First-principles data

MS1 gives the (110) surface of Ir2HfMg (#225) (film 11.2 angstroms in thickness) (remark: doubtful) a density of states within about 0.2 eV of the Fermi energy of 0.514 states/eV per atom.

r²SCAN+rVV10 predicts that the Fe_Ni defect (next to 8 Ni and 5 Si) in Ni3IrSi2 (#26) (substitution level 1/12) has a density of states within about 0.4 eV of the Fermi energy of 0.324 states/eV per atom, a DOS spin polarization near EF of -18.44 %, a total spin moment per cell of 2.543 Bohr magnetons and a largest single-site spin moment (m_max) of 2.526 Bohr magnetons.

HSE06 gives a (100) film of TiPt3 (about 8 Å thick) (remark: doubtful: this k-mesh is coarse for a metal) a work function Φ of 4.75 eV.

r²SCAN+D3(BJ)-ATM predicts that the (001) surface of potassium uranate (#139) (film 13.2 angstroms in thickness) has a theoretical lowest direct band-gap energy E_dir of 2.299 eV.

r2SCAN predicts that ordered Zn0.5Cd0.5Te (#156) has a unit cell dimension a of 4.460 Å and a unit cell dimension c of 22.20 Å.

PBEsol predicts that Co2IrCr (#63) has a volume per atom of 11.2 A^3/atom.

r2SCAN gives the neutral Hf_Pt defect (site 1 of 5) in Pt12Hf3Sc (#123) (32-atom cell, chemical potentials of the pure elements) a defect formation enthalpy ΔHf of 1.14 eV.

PBEsol predicts that Au substituting for Co in TiFeCo4 (F-43m) (1 in 16) (remark: doubtful) has a ΔE_sub of 1.10 eV.